DFT results

Calculations on the Cd–Cd complex (CdGa–CdGa) in wurtzite gallium(III) nitride (charge -1, spin 1/2, about Cs symmetry, nucleus: Cd with 4 N at 2.15 to 2.19 Å, part of the defect, 2.19 Å from the atom with the most spin, the lower in isotropic coupling's size of 2 such) with hybrid DFT (HSE06) (remark: the isotropic part lacks core polarization) yield an isotropic part of the hyperfine interaction with cadmium-111 of 249 MHz and an anisotropic ¹¹¹Cd hyperfine coupling constant b (A∥ = a + 2b) of -27.3 MHz. With PBEsol on HSE06 geometries, we obtain for a Cd-on-In substitution (CdIn) in c-indium(III) oxide (charge 0, spin 1/2, on the In site with 6 O at a mean 2.19 Å, about C2 symmetry, nucleus: Cd with 6 O at 2.14 to 2.35 Å, part of the defect, 2.14 Å from the atom with the most spin) (remark: the isotropic part lacks core polarization) an isotropic part of the hyperfine interaction with cadmium-111 of 274 MHz and an anisotropic ¹¹¹Cd hyperfine coupling constant b (A∥ = a + 2b) of 49.3 MHz.